Simulation summary

r2SCAN ΔSCF on r2SCAN+rVV10 geometries gives a Hf atom (in C6H18HfN3; bonded to 3 N, and to 2 O of the surface) of the adsorbed product of the step O-H* + Hf(NMe2)4 → O-Hf(NMe2)3* + HNMe2 on amorphous HfO2 with 6.7 OH per nm² (coverage 0.84 per nm²) (remark: its lab check passed, but had no case like this; one small patch, and a learned potential made the glass; its calibration, in a metal, may not carry over; the product may have lower forms; less sure for a transition metal in a compound) a core-level Hf 4f7/2 binding energy (from the vacuum level of the adsorbate-free surface, calibrated to one measured line) of 19.99 eV.
PBEsol ΔSCF on r2SCAN+rVV10 geometries predicts that a Hf atom (in C11H13Hf; bonded to 11 C, and to O of the surface) of the adsorbed product of the step O-H* + HfCp2Me2 → O-Hf(C5H5)2Me* + CH4 on α-cristobalite SiO2(101) surface with 4.9 single silanol groups per nm² (adsorbate coverage of 0.61 per nm²) (remark: its lab check passed, but had no case like this; its calibration, in a metal, may not carry over; the product may have lower forms; less sure for a transition metal in a compound) has a core-level Hf 4f7/2 binding energy (from the vacuum level of the adsorbate-free surface, calibrated to one measured line) of 21.26 eV.